DFT results

[r2SCAN meta-GGA] wurtzite gallium mononitride (space group P6_3mc, No. 186), N-site As neighboring Ga-site B, charge +2, atom: As with 1 N at 2.10 Å, 1 B at 2.16 Å and 3 Ga at 2.30 to 2.49 Å, part of the defect: Bader charge of As (ground state) = -0.34 e
[r2SCAN meta-GGA] zinc-blende gallium monoarsenide, Ga-site Zn neighboring interstitial Li, charge state 0: Bader charge of As (mean over 2 atoms 2.0 Å from the defect's centre) = -0.82 e, Bader charge of Ga (mean over 4 atoms 3.2 Å from the defect's centre) = 0.63 e, Bader charge of As (mean over 2 atoms 3.4 Å from the defect's centre) = -0.67 e, Bader charge of As (mean over 2 atoms 3.5 Å from the defect's centre) = -0.81 e, Bader charge of Ga (one atom 4.3 Å from the defect's centre) = 0.63 e, Bader charge of Ga (mean over 3 atoms 5.1 Å from the defect's centre) = 0.67 e
[r²SCAN on r²SCAN+rVV10 geometries] bare In0.5Ga0.5As(110), surface As atom (bonded to Ga and As, and to Cl of the adsorbate; 0.1 Å above the adsorbate-free surface's top heavy atom) beside reacted ClF3 (split into Cl (on As and In), F (on Ga), F (on In) and F (on Ga and In)), coverage 0.69 per nm² (remark: the alloy is an ordered stand-in; other products may be lower; less sure, as electrons probably drifted into a level that the hole pulls down): Bader charge of As (with the core hole, counting its charge) = 0.01 e
[r²SCAN on r²SCAN+rVV10 geometries] clean InAs(110) slab, surface As atom (bonded to 3 In, and to Al of the adsorbate; 0.2 Å below the adsorbate-free surface's top heavy atom; one of 2 alike) beside the adsorbed product of the step AlMe3 → AlMe2* + Me*, surface coverage 0.64 nm⁻² (remark: the product may have lower forms): Bader charge of As (ground state) = -1.07 e, Bader charge of As (with the core hole, counting its charge) = -1.00 e, range of the initial-state As 3d5/2 shifts over the like atoms (highest less lowest) = 0.21 eV